Computed values

| Crystal | System | Functional | Remark | ΔEB(Zr 3d5/2) relative to the substrate line [eV] |
|---|---|---|---|---|
| clean (-111)-oriented monoclinic ZrO2 surface | surface Zr atom (bonded to 6 O, and to Cl of the adsorbate; 1.3 Å below the adsorbate-free surface's top heavy atom; one of 2 alike) beside reacted Cl2 (split into Cl (on O) and Cl (on Zr)), coverage 0.75 per nm² | HSE06 ΔSCF on r2SCAN+rVV10 geometries | its lab check passed, but had no case like this; other products may be lower; less sure for a transition metal in a compound | 0.08 |